DFT results

We ran HSE06-D3(BJ)//r²SCAN+rVV10 on the reaction Si2H6(g) + Cl* → SiH3* + SiH3Cl(g) (exchange with a surface group; the two bonds swap partners) at a surface Si atom on Cl-Si(111) surface (A_cell = 1.15 nm²) (remark: not checked against measurements) and found that its reaction energy from separated reactants to separated products is -0.34 eV.

We ran ωB97M-V//r²SCAN+rVV10 on the etch step *HfF4 + HF(g) → *HfF4-F + H (on 1 O) (HF splitting its H-F bond) on a-HfO2 with an areal fluorine density of 6.7×10¹⁴ cm⁻² (initial Hf site coordination: 3 O at 1.96/2.03/2.03 Å + 4 F at 2.16/2.18/2.25/2.43 Å, A_cell = 1.19 nm²) (remark: not checked against measurements; one patch of a glass that a learned potential made; one site of one small amorphous model; other bonds change too; the product isn't quite the equation's; the surface is metastable, as it has a lower form) and found that its product energy with respect to the separated reactants is -0.96 eV.

We ran r²SCAN+rVV10 on the reaction Ru(tmm)(CO)3 → Ru(tmm)(CO)2* + CO* (Ru(tmm)(CO)3 = tricarbonyl(trimethylenemethane)ruthenium) at a full inhibitor layer of acetic acid (bound by AcOH → C2H3O* + O* + ½ H2; 3.9 per nm²) on bare Mo(110) (1.54 nm² cell) (remark: not checked against measurements) and found that its ΔE, separated reactants → adsorbed products is -0.65 eV.

We ran rev-vdW-DF2 on NH2NH(ads) → NH2N(ads) + H(ads) on the Ru(10-15) surface (remark: not checked against measurements) and found that its reaction energy at infinite separation of the adsorbed species is -0.16 eV.

When the reaction Rh(cod)* → Rh(cyclo[CH2CH2CHCHCH2CHCHCH])* + H* on Rh(111) (cod: 1,5-cyclooctadiene) is calculated with RPBE//rev-vdW-DF2 (remark: this method puts whole depositions too far uphill), the reaction energy at infinite separation of the adsorbed species is 0.20 eV.

We ran optB88-vdW//r²SCAN+rVV10 on the reaction MoO2Cl* + H2 → (MoO2Cl·H2)* (with its H-H bond parted) on amorphous WO3 with 4.1 OH per nm² (a model of tungsten's native oxide), carrying the product of O-H* + MoO2Cl2 → O-MoO2Cl* + HCl (in-plane cell area 1.46 nm²) (remark: not checked against measurements; one patch of a glass that a learned potential made; the path was followed in a higher electronic state; the precursor's own reaction is doubtful) and found that its ΔE, separated reactants → adsorbed products is 0.08 eV.

We ran RPBE//r²SCAN+rVV10 on the reaction HBpin → C6H12BO2* + H* (by C-H scission, on the surface's metal atoms; HBpin = pinacolborane) on bare TiN(100) (1.16 nm² cell) (remark: not checked against measurements) and found that its reaction energy to the adsorbed products relative to the separated reactants (annealed surface) is 1.90 eV.

We ran HSE06-D3(BJ)//r²SCAN+rVV10 on the reaction Ru(C6H6)(chd·H)* + H2 → RuH(C6H6)(chd·H)* + H* (with that H on an atom that held the fragment) on methylated amorphous SiO2 (a model of SiOCH), with 2.8 Si-CH3 and 1.4 OH per nm², carrying the product of O-H* + Ru(C6H6)(chd) → O-Ru(C6H6)(chd·H)* (in-plane cell area 1.45 nm²) (remark: not checked against measurements; a product has no bond to the surface, and might desorb; one patch of a glass that a learned potential made; other bonds change too; the slab may have a lower form) and found that its ΔE, separated reactants → adsorbed products is -0.57 eV.

We ran r²SCAN+rVV10//rev-vdW-DF2 on the step in which adsorbed CCH2CHC and adsorbed O react to give adsorbed CCHCHC and adsorbed OH on Ir(111) (remark: not checked against measurements) and found that its reaction energy at infinite separation of the adsorbed species is 0.06 eV.

We ran ωB97M-V//r²SCAN+rVV10 with a CCSD(T) cluster correction on the reaction Cl* + aniline → NHPh* + HCl on β-Si3N4(0001) terminated with 6.0 Cl/nm² and 6.0 NH/nm² (in-plane cell area 1.50 nm²) (remark: not checked against measurements) and found that its ΔE, separated reactants → adsorbed products is -0.08 eV, its reaction energy from the separated reactants to the separated products is 0.22 eV and its gaseous product desorption energy is 0.29 eV.

When the reaction C10H23OSi* + H* → C10H24OSi at a full inhibitor layer of (dimethylamino)dimethyl(octyl)silane (bound by SiMe2(nOct)(NMe2) + H* → SiC10H23* + C2H7N; 2.7 per nm²) on amorphous Al2O3 with 7.2 OH per nm² (1.11 nm² cell) is calculated with optB88-vdW//r²SCAN+rVV10 (remark: r2SCAN+rVV10 missed its lab check on layers' densities and losses; one patch of a glass that a learned potential made; the slab has a lower form), the heat of reaction at the DFT energy level (ΔE), to adsorbed products is 0.19 eV, the ΔE_rxn to the separated products is 2.31 eV and the gaseous product desorption energy is 2.12 eV.

When the splitting of adsorbed SiBr2I into adsorbed SiBrI and one bromine adatom on the silicon-terminated (210) face of HfSi (axis lengths b < c < a) is calculated with rev-vdW-DF2 (remark: not checked against measurements), the reaction energy at infinite separation of the adsorbed species is -0.43 eV.

We ran rev-vdW-DF2 on SiClF3(a) → SiClF2(a) + F(a) on the Si-terminated (112) face of the tetragonal polymorph of MoSi2 (remark: not checked against measurements) and found that its reaction energy at infinite separation of the adsorbed species is -1.02 eV.

When SiCHCH2(ads) → CH2CH(ads) + Si(ads) on the Cu(111) surface is calculated with rev-vdW-DF2 (remark: not checked against measurements), the reaction energy at infinite separation of the adsorbed species is 0.89 eV.

We ran optB88-vdW//rev-vdW-DF2 on the reaction N2* → 2 N* on Si/Ti-terminated C54-TiSi2(131) (axes a < b < c) (remark: not checked against measurements) and found that its reaction energy at infinite separation of the adsorbed species is -2.52 eV.

When the reaction W(Cp)* → W(cyclo[CCHCHCHCH])* + H* on W(110) is calculated with rev-vdW-DF2 (remark: this method puts whole depositions too far uphill), the reaction energy at infinite separation of the adsorbed species is -0.40 eV.